KHO [P2_1/c, No. 14]
functional: HSE06
theoretical lowest direct band-gap energy E_dir: 5.451 eV

KBr2 [C2/m, No. 12]
functional: TASK
theoretical lowest direct band-gap energy E_dir: 3.002 eV